Calculations on orthorhombic IrPTe (Pmn21) with r2SCAN shifted to the HSE06 gap yield a refractive index for 589 nm light polarised parallel to the a-axis of 4.60, a b-axis refractive index at 589 nm of 5.47 and an index of refraction for c-polarized light (589 nm) of 4.62.

Experiment gives Ca3V2O8 (II, trigonal, R3c) a refractive index of 1.8277 (at 2720 nm, in the basal plane, 295 K). With r2SCAN shifted to the HSE06 gap, we obtain for Ca3V2O8 (C2/m) a n (λ = 589 nm, E at 13° to a) of 1.98, a b-axis refractive index at 589 nm of 2.03 and an index of refraction at 589 nm for light polarized 12° from the c-axis of 2.05.